Simulation summary

PW91 run on rhombohedral TiPtN2 in R-3m, rhombohedral (remark: doubtful: it includes the strain energy of another functional's geometry) finished: formation energy = -0.08 eV per atom
PBE+D4 run on rhombohedral GaIn6Sb2As5 in R3m, rhombohedral finished: formation energy = -0.12 eV per atom
LDA run on monoclinic GaAgSSe in Pm, monoclinic (remark: doubtful: it includes the strain energy of another functional's geometry) finished: formation energy = -0.33 eV per atom
PBE run on BaRu2 in P6/mmm finished: formation energy = 0.41 eV per atom
optB88-vdW run on cubic Al2CuRh in Fm-3m, cubic finished: formation energy = -0.61 eV per atom
LDA run on orthorhombic SbB3N4 in Pmm2, orthorhombic (remark: doubtful: it includes the strain energy of another functional's geometry) finished: formation energy = -0.31 eV per atom
PBE run on cubic SrRuO3 in Pm-3m (remark: doubtful: it includes the strain energy of another functional's geometry) finished: formation energy = -1.72 eV per atom
PBE run on cubic CoTi3Si8 in Pm-3m, cubic finished: formation energy = -0.13 eV per atom
SevenNet-0 (machine-learned potential) run on cubic WN in Fm-3m, cubic finished: formation energy = 0.17 eV per atom; vs measured: WN (δ, WC-type, P-6m2): formation enthalpy = -24.5 kJ/mol (298 K)
r²SCAN run on monoclinic Al4In2Sb3As3 in Cm, monoclinic finished: formation energy = -0.37 eV per atom
LDA run on trigonal ordered Sc0.5In0.5N in P-3m1, trigonal (remark: doubtful: it includes the strain energy of another functional's geometry) finished: formation energy = -1.16 eV per atom
revTPSS run on tetragonal WMoO5 in I4mm, tetragonal (remark: doubtful: it includes the strain energy of another functional's geometry) finished: formation energy = -1.70 eV per atom